Computed values

LAK on r²SCAN geometries run on a-InGaZnO4 at a low density of 5.24 g/cm³, O atom (bonded to 1 In and 2 Ga; 3.67 Å from the defect) at an O vacancy holding two H (charge 0; as two H on metals; the missing O was bonded to 2 In and 1 Ga; nearest metals Ga at 1.8 Å, In at 2.3 Å, In at 2.4 Å, Ga at 3.2 Å and Ga at 3.4 Å) (remark: such values missed their lab check; a learned potential made the glass) finished: oxygen-17 quadrupolar coupling C_Q = 4.72 MHz
r²SCAN run on amorphous indium gallium zinc oxide with an atomic ratio of In:Ga:Zn = 1:3:2, O atom (bonded to 2 Ga and 1 Zn; 2.63 Å from the defect) at an O vacancy holding one H (charge +1; as H on metal; the missing O was bonded to 2 Ga and 1 Zn; nearest metals Ga at 1.7 Å, Zn at 1.9 Å, Ga at 2.1 Å, Ga at 2.9 Å and In at 3.5 Å) (remark: such values missed their lab check; a learned potential made the glass) finished: oxygen-17 quadrupolar coupling C_Q = 4.65 MHz, asymmetry parameter η of the electric field gradient tensor = 0.67